Computed values

Fm-3m CaF2(110) on Cmcm AgCuS(010), fit 2 / r2SCAN+rVV10 with HSE06 band edges / valence offset (film less substrate): -3.03 eV / conduction offset (film less substrate): 5.34 eV
cubic ZnSe(100) on cubic ZnGa₂O₄(100), coincidence cell 2 / r2SCAN+rVV10 with HSE06 band edges / valence offset (film less substrate): 2.79 eV / conduction offset (film less substrate): 0.713 eV